{"formula": "monoclinic HfO2(010) between TiN(001) electrodes with 3.7 more O per nm²", "case": "O atom (bonded to 1 Ti at 1.93 Å and 2 Hf at 2.13 to 2.25 Å; 3.1 Å from the defect's centre; 2.1 Å into the monoclinic HfO2(010) from the electrode's outer plane) at O on N's site (in the electrode's outer plane) in a stack", "xc": "PBEsol ΔSCF on r²SCAN geometries", "remark": "atoms' shifts narrowly missed their lab check; one small model of the interface; the shift's zero is unsure by a few tenths of an eV", "core-level O 1s binding-energy shift (relative to the mean line 3 to 5.5 Å from the metal in the monoclinic HfO2(010) without the defect) [eV]": -0.49, "initial-state part of the O 1s shift (relative to the mean line 3 to 5.5 Å from the metal in the monoclinic HfO2(010) without the defect) [eV]": 0.13, "final-state (screening) part of the O 1s shift (relative to the mean line 3 to 5.5 Å from the metal in the monoclinic HfO2(010) without the defect) [eV]": -0.62}
{"formula": "a-In-Ga-O (cation ratio In:Ga = 3:1)", "case": "O atom (neighbours In at 2.02 Å (which has 6 O), In at 2.04 Å (5 O), In at 2.06 Å (4 O); 2.4 Å from the defect) at interstitial H (charge -1; as H on metal; nearest metals In at 1.9 Å, In at 2.0 Å, In at 3.2 Å, In at 3.4 Å and In at 3.5 Å)", "xc": "LAK ΔSCF on r²SCAN geometries", "remark": "not checked against measurements; a learned potential made the glass; usually not the lowest form at this charge; without the cell's charged background, about 0.2 eV higher per unit of positive charge", "core-level O 1s binding-energy shift (relative to its element's mean in the defect-free film) [eV]": -0.71}
{"formula": "2H-MoS2", "sg": "P63/mmc", "case": "O on S's site next to O on S's site, 2H polytype, at the measured lattice, charge 0, atom: O with 3 Mo at 2.06 Å and 1 O at 2.35 Å, part of the defect", "xc": "HSE06 ΔSCF on r²SCAN geometries", "remark": "such values missed their lab check", "core-level O 1s binding-energy shift (relative to O on S's site at charge 0) [eV]": -0.01}
{"formula": "amorphous 2:1:1 indium-gallium-zinc oxide", "case": "O atom (neighbours In at 2.15 Å (which has 5 O), In at 2.23 Å (5 O), In at 2.27 Å (6 O), In at 2.27 Å (6 O)), defect-free, melt-quenched sample 7", "xc": "LAK ΔSCF on r²SCAN geometries", "remark": "not checked against measurements; a learned potential made the glass", "core-level O 1s binding-energy shift (relative to its element's mean in the defect-free film) [eV]": -0.24}
{"formula": "amorphous InGaZnO4 (cooled at 270 K/ps)", "case": "O atom (of a hydroxyl; neighbours Zn at 2.04 Å (which has 6 O), Zn at 2.06 Å (4 O), In at 2.24 Å (6 O); H at 0.975 Å; 0.98 Å from the defect) at interstitial H (charge +1; as a hydroxyl; nearest metals Zn at 2.4 Å, Zn at 2.5 Å, Ga at 2.6 Å, In at 2.8 Å and Zn at 2.8 Å)", "xc": "LAK ΔSCF on r²SCAN geometries", "remark": "a learned potential made the glass; includes a lasting rearrangement of the glass; without the cell's charged background, about 0.2 eV higher per unit of positive charge", "core-level O 1s binding-energy shift (relative to its element's mean in the defect-free film) [eV]": 1.86}
{"formula": "amorphous 2:3:1 indium-gallium-zinc oxide", "case": "hydroxyl's O at interstitial H (charge +1)", "xc": "HSE06 ΔSCF on r²SCAN geometries", "remark": "a learned potential made the glass; without the cell's charged background, about 0.2 eV higher per unit of positive charge; some sites include a lasting rearrangement of the glass", "core-level O 1s binding-energy shift (relative to its element's mean in the defect-free film, mean over 8 sites) [eV]": 1.61, "core-level O 1s binding-energy shift (relative to its element's mean in the defect-free film, lowest of 8 sites) [eV]": 1.07, "core-level O 1s binding-energy shift (relative to its element's mean in the defect-free film, highest of 8 sites) [eV]": 2.13}
{"formula": "HfO2-covered GaAs(110)", "case": "O atom (bonded to 4 Hf at 2.15 to 2.33 Å; 1.8 Å into the amorphous HfO2 from the interface) in a stack", "xc": "HSE06 ΔSCF", "remark": "atoms' shifts narrowly missed their lab check; one small model of the interface", "core-level O 1s binding-energy shift (relative to the mean line inside the amorphous HfO2) [eV]": 0.04}
{"formula": "structural model 2 of SiO2 on (001)-oriented Si", "case": "O atom (bonded to 2 Si at 1.61 to 1.62 Å with an angle of 133°; 2.2 Å from the defect's centre; 5.2 Å into the amorphous SiO2 from the interface) at an O vacancy (charge 0; 3.9 Å into the amorphous SiO2 from the interface) in a stack", "xc": "PBEsol ΔSCF on HSE06 geometries", "remark": "atoms' shifts narrowly missed their lab check; one small model of the interface", "core-level O 1s binding-energy shift (relative to the same atom without the defect) [eV]": -0.14, "initial-state part of the O 1s shift (relative to the same atom without the defect) [eV]": 0.11, "final-state (screening) part of the O 1s shift (relative to the same atom without the defect) [eV]": -0.25}
{"formula": "interface model of orthorhombic Hf0.5Zr0.5O2(100) on a-SiO2", "case": "O atom (bonded to 1 Si at 1.60 Å and 1 Zr at 2.04 Å with an angle of 103°; 0.9 Å into the amorphous SiO2 from the interface) in a stack", "xc": "r²SCAN ΔSCF on HSE06 geometries", "remark": "atoms' shifts narrowly missed their lab check; one small model of the interface; the alloy is an ordered stand-in; includes this model's interface dipole", "core-level O 1s binding-energy shift (relative to the mean line inside the orthorhombic Hf0.5Zr0.5O2) [eV]": -0.39}
{"formula": "a-Ga-Zn-O (cation ratio Ga:Zn = 1:2)", "case": "O atom (of a hydroxyl; neighbours Zn at 1.89 Å (which has 4 O), Zn at 2.13 Å (6 O); H at 0.967 Å; 0.97 Å from the defect) at interstitial H (charge -1; as a hydroxyl; nearest metals Ga at 2.3 Å, Zn at 2.3 Å, Zn at 2.4 Å, Zn at 2.6 Å and Zn at 2.7 Å)", "xc": "LAK ΔSCF on r²SCAN geometries", "remark": "a learned potential made the glass; metals trap two of the electrons, and in HSE06 such forms are almost never as stable as charge +1; includes a lasting rearrangement of the glass; without the cell's charged background, about 0.2 eV higher per unit of positive charge", "core-level O 1s binding-energy shift (relative to its element's mean in the defect-free film) [eV]": 0.55}
{"formula": "a-Ga-Zn-O (cation ratio Ga:Zn = 2:1)", "case": "O atom (of a hydroxyl; neighbours Ga at 2.10 Å (which has 5 O), Ga at 2.10 Å (3 O), Ga at 2.13 Å (5 O); H at 1.010 Å; 1.01 Å from the defect) at interstitial H (charge -1; as a hydroxyl; nearest metals Ga at 2.4 Å, Ga at 2.4 Å, Ga at 2.5 Å, Ga at 2.5 Å and Ga at 2.6 Å)", "xc": "HSE06 ΔSCF on r²SCAN geometries", "remark": "a learned potential made the glass; metals trap two of the electrons, and in HSE06 such forms are almost never as stable as charge +1; without the cell's charged background, about 0.2 eV higher per unit of positive charge", "core-level O 1s binding-energy shift (relative to its element's mean in the defect-free film) [eV]": 1.43}
{"formula": "bixbyite In2O3", "sg": "Ia-3", "case": "Si on In's site next to Si on In's site, charge +2, on the In site with 6 O at 2.13 to 2.23 Å, atom: O with 1 Si at 1.69 Å and 2 In at 2.35 to 2.48 Å, 1.7 Å from the defect", "xc": "PBEsol ΔSCF on r²SCAN geometries", "remark": "such values missed their lab check", "core-level O 1s binding-energy shift (relative to the perfect crystal) [eV]": 1.02}